Simulation summary

When orthorhombic antiperovskite Ba₃SiO is calculated with r2SCAN, the crystallographic density Dx is 4.90 g/cm^3, the formation energy with respect to competing phases is -28 meV atom⁻¹ and the cohesive energy per atom is 4.13 eV atom⁻¹.
When InAlS₃ (P6₁) is calculated with HSE06, the net spin moment is 0.00 μB per atom.
We ran r2SCAN on B20 CoSi (P213) and found that its mean energy for a set of vacant lattice sites is 1.28 eV.
When BaZn₃O₄ (P3₁21) is calculated with HSE06, the calculated VBM–CBM gap is 3.12 eV.